Computed values

1. macedonite (lead(II) titanate): PBEsol on HSE06 bands+SOC hole mobility at 300 K (mean over directions) 75.19 cm²/(V s), hole mobility at 300 K (in the basal plane) 94.42 cm²/(V s), hole mobility at 300 K (along c) 36.73 cm²/(V s)
2. ordered In0.5Al0.5P in P-4m2, under biaxial strain of +2.4% in the (100) plane: PBEsol on HSE06 bands+SOC hole mobility at 300 K (mean over directions) 217.2 cm²/(V s), hole mobility at 300 K (in the strained plane, on average) 95.79 cm²/(V s), hole mobility at 300 K (normal to the strained plane) 460.0 cm²/(V s)
3. wurtzite InN in P63mc, -0.5% uniaxial strain along [0001]: PBEsol on HSE06 bands+SOC hole mobility at 300 K (mean over directions) 50.06 cm²/(V s), hole mobility at 300 K (along the stress) 44.87 cm²/(V s), hole mobility at 300 K (across the stress, on average) 52.65 cm²/(V s) [observed: unstrained InN (wurtzite, P63mc): hole mobility = 30 cm²/(V s) (300 K)]
4. SrAlSiH in P3m1: PBEsol on HSE06 bands+SOC hole mobility at 300 K (mean over directions) 212.2 cm²/(V s), hole mobility at 300 K (in the basal plane) 238.4 cm²/(V s), hole mobility at 300 K (along c) 159.7 cm²/(V s), hole mobility at 300 K (in the strained plane, on average) 238.4 cm²/(V s), hole mobility at 300 K (normal to the strained plane) 159.7 cm²/(V s)
5. TiSiC2 in R3m: PBEsol on HSE06 bands+SOC hole mobility at 300 K (mean over directions) 44.40 cm²/(V s), hole mobility at 300 K (in the basal plane) 29.59 cm²/(V s), hole mobility at 300 K (along c) 74.02 cm²/(V s), hole mobility at 300 K (in the strained plane, on average) 29.59 cm²/(V s), hole mobility at 300 K (normal to the strained plane) 74.02 cm²/(V s)
6. TiSi2C3 in I-4m2: PBEsol on HSE06 bands+SOC (remark: doubtful) hole mobility at 300 K (mean over directions) 268.9 cm²/(V s), hole mobility at 300 K (in the basal plane) 231.6 cm²/(V s), hole mobility at 300 K (along c) 343.6 cm²/(V s), hole mobility at 300 K (in the strained plane, on average) 231.6 cm²/(V s), hole mobility at 300 K (normal to the strained plane) 343.6 cm²/(V s)
7. AlBNAs in R3m, under biaxial strain of -1% in the (0001) plane: PBEsol on HSE06 bands+SOC (remark: doubtful) hole mobility at 300 K (mean over directions) 291.7 cm²/(V s), hole mobility at 300 K (in the strained plane, on average) 422.7 cm²/(V s), hole mobility at 300 K (normal to the strained plane) 29.63 cm²/(V s)
8. ordered Ga0.5Al0.5P in P-4m2, under biaxial strain of +2% in the (001) plane: PBEsol on HSE06 bands+SOC hole mobility at 300 K (mean over directions) 239.4 cm²/(V s), hole mobility at 300 K (in the strained plane, on average) 204.8 cm²/(V s), hole mobility at 300 K (normal to the strained plane) 308.7 cm²/(V s)